First-principles data

Compound; System; Method; Remark; ¹⁷O QCC (C_Q) [MHz]
glassy InGaZnO₄; "O atom (bonded to 1 In, 1 Ga and 2 Zn; 3.82 Å from the defect) at interstitial H (charge +1; as a hydroxyl; nearest metals Zn at 2.5 Å, Ga at 2.5 Å, In at 2.6 Å, Zn at 2.6 Å and In at 2.9 Å)"; LAK on r2SCAN geometries; "such values missed their lab check; a learned potential made the glass; includes a lasting rearrangement of the glass"; 4.12